Simulation summary

[RPBE on rescaled r2SCAN geometries] tantalum(III) nitride (TaN) (space group Fm3̄m, cubic), unsupported (100) film with a thickness of 0.88 nm, made, 4 atomic layers (remark: not checked against measurements): E − E_bulk per atom at 0 K = 0.096 eV atom⁻¹, excess energy normalized by the nominal surface area at 0 K = 0.62 J/m2
[RPBE on rescaled r2SCAN geometries] rhenium (Re) (space group P6₃/mmc, hexagonal), unsupported (101̄1) film with a thickness of 2.95 nm, made, 28 atomic layers, both faces Re-terminated and cut 0.35 Å above the next layer (remark: not checked against measurements): E − E_bulk per atom at 0 K = 0.198 eV atom⁻¹, excess energy normalized by the nominal surface area at 0 K = 3.13 J/m2